Simulation summary

When Cs2(N3)Br in P4/mbm is calculated with r2SCAN+rVV10, the density is 4.03 g/cm³, the energy above competing phases is -7 meV/atom and the cohesive energy is 3.77 eV/atom.
When CsGeIBr2 in P4bm is calculated with r2SCAN+rVV10, the density is 4.57 g/cm³, the energy above competing phases is 19 meV/atom and the cohesive energy is 2.97 eV/atom.
When LuPdGa2 in Cmcm is calculated with r²SCAN, the net magnetic moment is 0.00 μB per atom.
When LiOH·3H2O in P1 is calculated with r2SCAN+D4, the density is 1.60 g/cm³ and the energy above competing phases is 40 meV/atom.
When YMnFe4S4 in P2/m is calculated with r²SCAN, the net magnetic moment is 1.60 μB per atom.
We ran HSEsol on Te2Cl in Pnma and found that its calculated least direct gap is 1.03 eV, its density is 5.21 g/cm³ and its energy above competing phases is 19 meV/atom. When it is measured, the density is 5.08 g/cm³ (single crystal, X-ray).
When Mn3CuAl4 in I4/mmm is calculated with r²SCAN (remark: the magnetic order is undecided), the largest atomic moment is 3.04 μB, the magnetisation is 0.00 T, the size of the spin polarisation at Fermi level is 0.0 % and the lead of parallel spins over the best other order is -18 meV per magnetic atom.
We ran r2SCAN+rVV10 on LiAg2VO4 in Pc and found that its volume is 12.9 Å³ per atom.